W-site Al at the symmetric tilt grain boundary with (103) boundary plane and [010] tilt axis in C11b WSi2, areal solute density 1/1.00 nm⁻² / RPBE (remark: not checked against measurements) / segregation energy from a substitutional site in bulk WSi2 (negative if bound) (most stable site): -0.90 eV
Al substituting for Si at the coincidence interface of tetragonal WSi2(110) with Si-terminated 3C-SiC(111), one solute atom per 0.71 nm², with SiC strained -1.7% and -2.5% to fit a 4:9 surface-cell match at 0.2° rotation / RPBE (remark: not checked against measurements; an idealized interface, with no sites tried inside the SiC) / segregation energy from a substitutional site in bulk WSi2 (negative if bound) (most stable site): 0.12 eV